Formula  Space group  Case  Functional  Remark  Formation energy per atom [eV/atom]  expt.
ordered Sn₀.₂₅Si₀.₂₅Ge₀.₅  R3m, No. 160  -  PBE+D3(BJ)  doubtful: it includes the strain energy of another functional's geometry  0.09  -
SnMgTiTe4  R3m  -  DFT (LDA)  doubtful: it includes the strain energy of another functional's geometry  -0.45  -
ZrInC₂  P2/m, No. 10  -  DFT-PBEsol  -  0.40  -
Hf2Zr3N5  C2/m  -  DFT-PBE  -  -1.77  -
Te5Se  C2  -  MACE-MPA-0+D3(BJ) (machine-learned potential)  doubtful  0.00  -
Al₂ScGaO₆  Cm, No. 8  -  SevenNet-l3i5 (machine-learned potential)  -  -2.76  -
SrCu₂S₂  I4/mmm, No. 139  -  DFT-PBEsol  -  -0.96  -
Pt₂SSe₂Te  P3m1, No. 156  two-dimensional crystal, 1 layer  PBE+D3(BJ)  -  -0.26  -
TaAs2  C2/m  -  DFT (r2SCAN)  doubtful: it includes the strain energy of another functional's geometry  -0.53  -
Hf₃CoPd₂Ge₃  Amm2, No. 38  -  MACE-MPA-0 (machine-learned potential)  -  -0.75  -
SnPbGeSiO₈  Pmmm, No. 47  -  MACE-MPA-0 (machine-learned potential)  -  -1.64  -
SrCa5SnGeO2  Amm2  -  DFT (r2SCAN)  doubtful: it includes the strain energy of another functional's geometry  -1.74  -
KNaSbNbO₆  F4̄3m, No. 216  -  RPBE  -  -1.85  -
Ti₄TaNbRu₆  Amm2, No. 38  -  MS2  doubtful: it includes the strain energy of another functional's geometry  -0.63  -
ThHg₂  P6₃/mmc, No. 194  -  PET-OMat-S (machine-learned potential)  -  -0.27  -
NiS  Fm3̄m, No. 225  -  DFT-PBEsol  -  -0.32  NiS (millerite, R3m): formation enthalpy = -82 kJ/mol, or -0.425 eV/atom (298.15 K)